Computed values

r²SCAN gives InCsS2 (space group No. 15) a static dielectric constant of 8.